PET-OMat-S (machine-learned potential) run on CuAu2AgIn2 [R3m] (remark: without LO-TO splitting) finished: top zone-centre optical mode = 151 1/cm
MACE-MPA-0 (machine-learned potential) run on Zn3Ca2S3Te2 [R3m] (remark: without LO-TO splitting) finished: top zone-centre optical mode = 285 1/cm
GGA-PBEsol run on MgNaSb [P4/nmm], +2% uniaxial deformation along [110] (remark: without LO-TO splitting) finished: top zone-centre optical mode = 277 1/cm
GGA-PBEsol run on Cu3TeS3F [R3m] (remark: without LO-TO splitting) finished: top zone-centre optical mode = 354 1/cm
MACE-MPA-0 (machine-learned potential) run on InAl5As3Sb3 [P3m1] (remark: without LO-TO splitting) finished: top zone-centre optical mode = 339 1/cm
PET-MAD-S 1.6 (machine-learned potential) run on Bi2ZnZr6 [P-62m] (remark: without LO-TO splitting) finished: top zone-centre optical mode = 238 1/cm
rVV10 run on CI3F [Pnma] (remark: without LO-TO splitting) finished: top zone-centre optical mode = 923 1/cm
rVV10 run on Sr3As2O4Te2 [R-3m] (remark: without LO-TO splitting) finished: top zone-centre optical mode = 412 1/cm